Computed values

MACE-MPA-0 (machine-learned potential) run on Al3GaS6 (R3), under uniaxial strain of +1.5% in the [0001] direction finished: total energy per atom referenced to zero strain = 1.736 meV/atom, uniaxial stress σ (positive in tension) = 2.084 GPa
GGA-PBE run on Sn2SeTe (R-3m), +4.5% strain along the [1-100] axis, no transverse cell relaxation finished: total energy per atom referenced to zero strain = 13.47 meV/atom, uniaxial stress σ (positive in tension) = 3.024 GPa
PET-OMat-S (machine-learned potential) run on BaYAgCuO5 (P4mm), (001) plane strained biaxially by +1% finished: total energy per atom referenced to zero strain = 2.029 meV/atom, average of the two in-plane principal stresses (tension taken as positive) = 2.335 GPa
LDA run on AlBN2 (P-4m2), applied [100]–[001] shear of +3.6% finished: total energy per atom referenced to zero strain = 7.026 meV/atom, τ_shear = 7.894 GPa
GGA-PBE run on B2AsSb (R3m), +2% uniaxial strain along [0001], other dimensions held finished: total energy per atom referenced to zero strain = 5.283 meV/atom, uniaxial stress σ (positive in tension) = 5.070 GPa
PET-OMat-S (machine-learned potential) run on α-WP2, applied [010]–[001] shear of +6.75% finished: total energy per atom referenced to zero strain = 16.88 meV/atom, τ_shear = 5.376 GPa
PET-OMat-S (machine-learned potential) run on GeSi5N8 (Pm), +2% uniaxial strain along [010], other dimensions held finished: total energy per atom referenced to zero strain = 6.379 meV/atom, uniaxial stress σ (positive in tension) = 9.159 GPa
PET-OMAD-S (machine-learned potential) run on MoPt2 (Immm), (001) plane strained biaxially by +1.2% finished: total energy per atom referenced to zero strain = 7.071 meV/atom, average of the two in-plane principal stresses (tension taken as positive) = 6.245 GPa
LDA run on Sn3Si7 (R3m), (0001) plane strained biaxially by -1.6% finished: total energy per atom referenced to zero strain = 6.689 meV/atom, average of the two in-plane principal stresses (tension taken as positive) = -2.955 GPa
rigid-ion Morse (force field) run on rutile SnO2, (110) plane strained biaxially by -2.4% finished: total energy per atom referenced to zero strain = 23.84 meV/atom, average of the two in-plane principal stresses (tension taken as positive) = -13.97 GPa
GGA-PBEsol run on PtPdTe4 (P2_1/c), under uniaxial strain of +2.4% in the [001] direction finished: total energy per atom referenced to zero strain = 3.031 meV/atom, uniaxial stress σ (positive in tension) = 1.622 GPa
PET-OMAD-S (machine-learned potential) run on CuZr (Cm), (010) plane strained biaxially by +1.5% finished: total energy per atom referenced to zero strain = 3.022 meV/atom, average of the two in-plane principal stresses (tension taken as positive) = 1.865 GPa